DFT results

rVV10 run on SnGeSb2S5 (space group R3m) finished: softest optical mode frequency at q = 0 (negative if unstable) = 28.49 cm-1
BEEF-vdW run on γ-TiAl, -1% uniaxial strain along [001] finished: softest optical mode frequency at q = 0 (negative if unstable) = 269.9 cm-1
PET-MAD-S 1.6 (machine-learned potential) run on Sn4SSeTe2 (space group R-3m), on the lattice of Pb4SSeTe2 finished: softest optical mode frequency at q = 0 (negative if unstable) = -82.03 cm-1
PBE0+SOC run on rubidium indium iodide RbIn4I5 (space group I4/m) finished: softest optical mode frequency at q = 0 (negative if unstable) = 16.87 cm-1
PBEsol run on La-Ag-Pt compound LaAg2Pt3 (space group Cmmm) finished: softest optical mode frequency at q = 0 (negative if unstable) = 38.89 cm-1, electron-phonon coupling parameter = 0.322, electronic mean free path at room temperature = 9.459 nm
PBEsol run on Ti6HfV2In3 (space group Cmmm) finished: softest optical mode frequency at q = 0 (negative if unstable) = -39.38 cm-1
PBEsol run on Pd4PtAg4 (space group I4/mmm) finished: softest optical mode frequency at q = 0 (negative if unstable) = 107.4 cm-1
PET-MAD-S 1.6 (machine-learned potential) run on InAlB2N4 (space group Pm) finished: softest optical mode frequency at q = 0 (negative if unstable) = 147.6 cm-1
PBEsol run on K2Ba2BiSb (space group P-4m2), -1.5% biaxial strain in the (100) plane finished: softest optical mode frequency at q = 0 (negative if unstable) = 28.63 cm-1
GFN1-xTB (tight binding) run on indium gallium aluminum arsenide InGa2Al2As5 (space group I-4m2), +1.5% uniaxial strain along [110] finished: softest optical mode frequency at q = 0 (negative if unstable) = 29.00 cm-1
PET-MAD-S 1.6 (machine-learned potential) run on Ga4AlBP6 (space group P3m1) finished: softest optical mode frequency at q = 0 (negative if unstable) = 54.42 cm-1, directionally averaged lattice thermal conductivity κL at room temperature = 21.98 W/m·K, κ_lat ⊥ c at room temperature = 23.20 W/m·K, κph ∥ c at room temperature = 19.53 W/m·K, mean phonon thermal conductivity κph at room temperature, excluding phonon-isotope scattering = 22.62 W/m·K
HISS run on RaS2 (space group C2/c), +0.8% biaxial strain in the (001) plane finished: softest optical mode frequency at q = 0 (negative if unstable) = 52.64 cm-1